When PtS2 on Mo0.25W0.75Se2 is calculated with r²SCAN+rVV10, the areal binding energy is 16.2 meV Å⁻², the interlayer distance d is 3.47 Å and the interface dipole is 0.107 eV. When HfS2 on Mo0.5W0.5Se2 is calculated with r²SCAN+rVV10, the areal binding energy is 15.6 meV Å⁻², the interlayer distance d is 3.45 Å and the interface dipole is 0.0612 eV.